Computed values

HSE06 gives bismuth substituting for germanium in zinc-blende Ge<sub>0.5</sub>Si<sub>0.5</sub> a nearest-neighbour Bi–Si distance, charge state +1 of 2.59 angstrom and a Bi displacement from the ideal lattice site, charge state +1 of 0.04 angstrom.